PdCd2 (space group I4/mcm, tetragonal) by rSCAN → density of states within about 0.4 eV of the Fermi level 0.297 states/eV per atom